Calculated properties

Ca1 O2 Sr1 (R-3m, rhombohedral) | GGA-PBEsol | calculated bandgap energy 3.30 eV